rev-vdW-DF2//r2SCAN+rVV10 predicts that the reaction O-AlMe(OiPr)* + NH3 → O-Al(NH2)(OiPr)* + CH4 (co-reactant's ligand exchange; following O-H* + AlMe2(OiPr) → O-AlMe(OiPr)* + CH4; the grafted Al is bonded to one O and one OH of the surface) on hydroxylated (101) surface of α-cristobalite SiO2, 4.9 OH nm⁻², all single silanols (surface supercell of 1.63 nm²) (remark: r2SCAN+rVV10 missed its lab check on barriers) has an activation barrier (from the adsorbed state) of 1.58 eV, a transition-state energy (relative to the separated reactants) of 0.78 eV and a reverse barrier (from the adsorbed products) of 1.59 eV.
rev-vdW-DF2//r2SCAN+rVV10 gives the etch step (*Si)3SiBr + Br2(g) → (*Si)2SiBr2 + *SiBr (Br2 breaking the Si-Si back bond) on (111) surface of silicon with every outermost atom terminated by a single hydrogen atom (in-plane cell area of 1.15 nm²) (remark: r2SCAN+rVV10 missed its lab check on barriers; a lower path may exist) an activation barrier (from the adsorbed state) of 1.32 eV, a transition-state energy (relative to the separated reactants) of 0.97 eV, a reverse barrier (from an intermediate) of 0.25 eV and an overall barrier (largest rise from any state to a later one) of 1.32 eV.
r2SCAN+rVV10 predicts that the reaction N-H* + AlHMe2 → N-AlMe2* + H2 (AlHMe2 = hydridodimethylaluminium) on a-Si3N4 with 4.3 NH2/nm² and 4.3 NH/nm² (supercell area of 1.16 nm²) (remark: this method missed its lab check on barriers; a higher saddle may lie on the way; its edge-sharing tetrahedra may be unusually reactive; one patch of a glass that a learned potential made; the slab has a lower form) has an activation barrier (from the adsorbed state) of 0.72 eV and a transition-state energy (relative to the separated reactants) of -1.15 eV.